Q: What does DFT (LDA) give for Ga3AlSb4 in Amm2 (+2% uniaxial strain along [010])?
A: The distance from Ga to its farthest first-shell neighbor is 2.649 Å and the average Poisson strain is -0.497 %.

Task: estimate the DFT-PBEsol result for Al2Ga2P3As in Pm (at 1.5 GPa).
Answer: distance from Ga to its farthest first-shell neighbor 2.431 Å and relative volume change -1.748 %

Task: estimate the DFT-PBEsol result for gallium aluminum arsenide (Ga2Al5As7) in C2, no. 5 (biaxial ε∥ = +1.5%, (100) plane).
Answer: distance from Ga to its farthest first-shell neighbor 2.486 Å and out-of-plane strain normal to (100) -1.315 %

Q: What does DFT-PBEsol give for InGa2P3 in Cm (+0.75% uniaxial strain along [100])?
A: The distance from Ga to its farthest first-shell neighbor is 2.405 Å and the average Poisson strain is -0.188 %.

Q: What does DFT-PBEsol give for indium gallium aluminum antimonide (InGaAlSb3) in Imm2, no. 44 (uniaxial strain ε = +1% along [001])?
A: The distance from Ga to its farthest first-shell neighbor is 2.676 Å and the average Poisson strain is -0.330 %.

Q: What does DFT-PBE give for Ga2S2Se in Imm2 (+2.4% biaxial strain in the (100) plane)?
A: The distance from Ga to its farthest first-shell neighbor is 2.386 Å and the out-of-plane strain normal to (100) is -0.370 %.

Task: estimate the DFT-PBE result for Sc3AlGaN5 in Imm2.
Answer: distance from Ga to its farthest first-shell neighbor 2.233 Å

Q: What does DFT-PBEsol give for Ga5AlP3As3 in Cm, no. 8 (uniaxial strain ε = +2% along [100])?
A: The distance from Ga to its farthest first-shell neighbor is 2.460 Å and the average Poisson strain is -0.582 %.